Task: estimate the isotropic Eliashberg theory in r2SCAN result for tetragonal platinum cadmium antimonide (Pt7CdSb2) in I4/mmm.
Answer: isotropic Eliashberg Tc (r2SCAN) 0.0 K

Q: What does r2SCAN+DMFT at 600 K give for monoclinic vanadium sulfide (VS3) in P21/m (double counting: following, kelvin: 600)?
A: The smaller of the magnetic-ion shares of the valence and conduction band edge states in DMFT, taken as 0 when no gap exists or a wide band sets it is 0.00 %.

Task: estimate the HSE06 result for orthorhombic Er3O4Cl in Cmcm (remark: 4f levels left out).
Answer: computed Eg 5.68 eV

Task: estimate the r2SCAN+rVV10 result for BiGe2Te4 in Cmcm.
Answer: magnetization M 0.00 μ_B/atom